Simulation summary

a (01-13)-oriented Ga23Si2As12P11 surface (P3m1) was studied in r²SCAN (remark: may be polar), where its surface formation energy equals 0.95 J m⁻².

a (20-1)-oriented VO2F surface (C2/c) was studied in r²SCAN+U+rVV10, where its surface formation energy equals 0.39 J m⁻².

Within r²SCAN, a (0001)-oriented ordered In1.25Ga0.75O3 surface (P63/mmc) is found to have a surface formation energy of 1.20 J m⁻².

The (0001) surface of Na6Ti14N21 (P-3) was studied in r²SCAN, where its surface formation energy equals 1.06 J m⁻².

Within r²SCAN, the (01-13) surface of La5Al3Ti3O18 (P3) is found to have a surface formation energy of 1.31 J m⁻².

Within r²SCAN, a (100)-oriented CaTe2O5 surface (P42/nbc) is found to have a surface formation energy of 0.61 J m⁻².

a (10-12)-oriented Hf2Zr5B4N4 surface (P3m1) was studied in r²SCAN, where its surface formation energy equals 2.45 J m⁻².

Within r²SCAN, a (01-1)-oriented BiAsO3 surface (P-1) is found to have a surface formation energy of 0.27 J m⁻².

Within r²SCAN, a (110)-oriented Sc3Cu4Au surface (P4/mmm) is found to have a surface formation energy of 1.33 J m⁻².

Within r²SCAN, a (-212)-oriented Li3MgNbO5 surface (P-1) is found to have a surface formation energy of 0.98 J m⁻².

Within r²SCAN+rVV10, a (10-1)-oriented CsC5 surface (C2/c) (another cut) is found to have a surface formation energy of 0.53 J m⁻².

a (10-14)-oriented AlTiO3 surface (R32) was studied in r²SCAN, where its surface formation energy equals 1.54 J m⁻².

a (01-11)-oriented TiNbMo surface (P3m1) was studied in r²SCAN, where its surface formation energy equals 2.35 J m⁻².

a (10-10)-oriented Ir2SnSb surface (P-6m2) was studied in r²SCAN, where its surface formation energy equals 1.25 J m⁻².

Within r²SCAN+rVV10, a (211)-oriented Al2SiTe surface (I-42d) is found to have a surface formation energy of 0.89 J m⁻².

a (100)-oriented RhHg2 surface (P4/mmm) was studied in r²SCAN+rVV10, where its surface formation energy equals 1.20 J m⁻².

Within r²SCAN, a (110)-oriented orthorhombic AgAlO2 surface (remark: may be polar) is found to have a surface formation energy of 1.17 J m⁻².

The (111) surface of ScHfTaNbC4 (P2/m) was studied in r²SCAN, where its surface formation energy equals 1.62 J m⁻².

a (100)-oriented InGa2AlO6 surface (P21/m) was studied in r²SCAN, where its surface formation energy equals 0.63 J m⁻².

Within r²SCAN, a (100)-oriented BePtBr6 surface (C2221) is found to have a surface formation energy of 0.01 J m⁻².

a (310)-oriented Mg13Hg4Al12 surface (I-43m) was studied in r²SCAN, where its surface formation energy equals 0.71 J m⁻².

a (10-11)-oriented BeAl2C2 surface (P63/mmc) was studied in r²SCAN, where its surface formation energy equals 1.78 J m⁻².

Within r²SCAN, a (001)-oriented CaCu5Al7 surface (Imm2) is found to have a surface formation energy of 1.32 J m⁻².

a (114)-oriented ZrGa2Al surface (I4/mmm) was studied in r²SCAN, where its surface formation energy equals 1.35 J m⁻².